Task: estimate the r²SCAN result for RuScCa2O6 (C2/m, monoclinic).
Answer: maximum atom-resolved spin moment 2.060 μB